Crystal, Symmetry, System, Theory, Remark, Result
YSi2, P6/mmm, "Mg substituting for Y, 1 in 8", LDA, -, density of states within about 0.4 eV of the Fermi level 0.514 states/eV per atom
BaZnP, -, "(010)-oriented slab, film thickness ~12 Å, plane indexed on the ordered lattice, Cu replacing the outermost Zn atoms", r2SCAN, -, ionization potential 2.64 eV
monoclinic Sb4O5Cl2, P21/c, "Se_Cl, site fraction 1/8", LDA, -, net spin moment of the cell 0.999 μB; largest spin moment on one atom 0.212 μB
tetragonal CaNb2Ir2, I4/mmm, "neutral Ca_Ir, 25-atom supercell, referenced to the pure elements", PBEsol, -, formation energy 5.10 eV
hexagonal PtAg5, P-6m2, "Au_Ag (site 2 of 3), site fraction 1/20", MS0, doubtful: it includes the strain energy of another functional's geometry, substitution energy -0.20 eV
monoclinic TlSbF6(100) surface, C2/m, 15.3 Å thick film, PBEsol, -, ionization potential 8.65 eV
monoclinic Au2CuSn4, C2/m, -, PET-OMAD-S (machine-learned potential), without LO-TO splitting, highest zone-center phonon frequency 194 cm⁻¹
tetragonal Mn2ZrGe2(100) surface, I4/mmm, 7.5 Å thick film, PBEsol+DMFT, -, largest lasting moment of a d shell in the paramagnet 3.609 μB; largest instantaneous moment of a d shell 3.737 μB